Computed values

PBE0@PBE gives a two-dimensional (2D) nanosheet of In2GaSe3 a calculated band gap Eg of 2.75 eV. r²SCAN+D3(BJ)-ATM gives a neutral vacant vanadium site (Va_V) in MoVS4 [P-3m1, No. 164] (supercell of 48 atoms) a density of states N(E) averaged over approximately EF ± 0.4 eV of 0.203 states/eV per atom, a degree of spin polarisation around EF of -16.10 %, a total spin magnetic moment of the cell of 3.542 μ_B and a max. atomic spin moment ms of 0.848 μ_B. PBE predicts that the (11-20) surface of zinc germanium nitride (ZnGeN2) [R3m, No. 160] (film 8.1 angstroms in thickness) has an ionization potential of 5.47 eV. r²SCANh predicts that Ba4Zr2SnPbO12 [I4/mmm, No. 139] has a calculated band gap Eg of 2.63 eV.